| Compound | Space group | System | Method | Remark | Result |
|---|---|---|---|---|---|
| ZnInGaO4 (zinc indium gallium oxide) | R3m, #160 | As_In, modeled as ordered, uncharged defect | HSE06 hybrid DFT | - | on-site force constant of As (softest direction) 12.8 eV/Å²; on-site force constant of As (intermediate direction) 17.1 eV/Å²; on-site force constant of As (stiffest direction) 18.2 eV/Å² |
| MgO (magnesium oxide) | - | As_O, net charge -1 e | r2SCAN meta-GGA | - | on-site force constant of As (in any direction) 26.0 eV/Å² |
| c-In2O3 | - | As_i, net charge +3 e | DFT (PBEsol) | rough, as an atom is too loosely held to be harmonic | on-site force constant of As (softest direction) 21.2 eV/Å²; on-site force constant of As (intermediate direction) 21.2 eV/Å²; on-site force constant of As (stiffest direction) 24.7 eV/Å² |